{"formula": "tetragonal Ti2TcIn", "sg": "P4/mmm, No. 123", "xc": "DFT (r2SCAN)", "net magnetic moment [μB/atom]": 0.00}
{"formula": "monoclinic SnWO4", "sg": "Cc, No. 9", "xc": "hybrid DFT (HSE06)", "net magnetic moment [μB/atom]": 0.00}
{"formula": "Heusler Ru2TiGa", "sg": "Fm-3m, No. 225", "xc": "DFT (r2SCAN)", "net magnetic moment [μB/atom]": 0.00}
{"formula": "tetragonal BaIr2BP", "sg": "P4/nmm, No. 129", "xc": "DFT (r2SCAN)", "net magnetic moment [μB/atom]": 0.00}
{"formula": "orthorhombic Mg3MoN4", "sg": "Pmn21, No. 31", "xc": "DFT (r2SCAN)", "net magnetic moment [μB/atom]": 0.00}
{"formula": "C15 SrPt2", "xc": "DFT (r2SCAN)", "net magnetic moment [μB/atom]": 0.00}
{"formula": "orthorhombic CsBaI3", "sg": "Cmcm, No. 63", "xc": "r2SCAN+rVV10", "net magnetic moment [μB/atom]": 0.00}
{"formula": "trigonal Au3InBi2", "sg": "P3m1, No. 156", "xc": "DFT (r2SCAN)", "net magnetic moment [μB/atom]": 0.00}
{"formula": "monoclinic Zr3SnO8", "sg": "P2, No. 3", "xc": "DFT (r2SCAN)", "net magnetic moment [μB/atom]": 0.00}
{"formula": "tetragonal Cs4RbAu2Cl3", "sg": "P4/mmm, No. 123", "xc": "r2SCAN+rVV10", "net magnetic moment [μB/atom]": 0.00}
{"formula": "monoclinic Li2PoO3", "sg": "C2/m, No. 12", "xc": "DFT (r2SCAN)", "net magnetic moment [μB/atom]": 0.00}
{"formula": "BaOs4As12", "sg": "Im-3", "xc": "DFT (r2SCAN)", "net magnetic moment [μB/atom]": 0.00}
{"formula": "trigonal In2PH4I3", "sg": "P3m1, No. 156", "xc": "rev-vdW-DF2", "net magnetic moment [μB/atom]": 0.00}
{"formula": "orthorhombic CaZnSi2", "sg": "Cmcm, No. 63", "xc": "r2SCAN+rVV10", "net magnetic moment [μB/atom]": 0.00}
{"formula": "CaGa2H2", "sg": "P-3m1", "xc": "DFT (r2SCAN)", "net magnetic moment [μB/atom]": 0.00}
{"formula": "tetragonal Ca2Pb5Si", "sg": "P4/mmm, No. 123", "xc": "DFT (PBEsol)", "net magnetic moment [μB/atom]": 0.00}
{"formula": "tetragonal NaAgTe6", "sg": "P4/mmm, No. 123", "xc": "r2SCAN+rVV10", "net magnetic moment [μB/atom]": 0.00}
{"formula": "monoclinic Cs2TiO2F2", "sg": "Cm, No. 8", "xc": "r2SCAN+rVV10", "net magnetic moment [μB/atom]": 0.00}
{"formula": "monoclinic Ca3MgSi2", "sg": "P21/m, No. 11", "xc": "r2SCAN+rVV10", "net magnetic moment [μB/atom]": 0.00}
{"formula": "monoclinic Rb2Zn3Te2Se2", "sg": "C2, No. 5", "xc": "hybrid DFT (HSE06)", "net magnetic moment [μB/atom]": 0.00}
{"formula": "orthorhombic Cs2LiAsO4", "sg": "Cmc21, No. 36", "xc": "DFT (r2SCAN)", "net magnetic moment [μB/atom]": 0.00}
{"formula": "Li2Sn", "sg": "I4/mmm", "xc": "DFT (r2SCAN)", "net magnetic moment [μB/atom]": 0.00}
{"formula": "Sb4O5Br2", "sg": "P21/c", "xc": "r2SCAN+rVV10", "net magnetic moment [μB/atom]": 0.00}
{"formula": "cubic RbMgScF6", "sg": "F-43m, No. 216", "xc": "DFT (r2SCAN)", "net magnetic moment [μB/atom]": 0.00}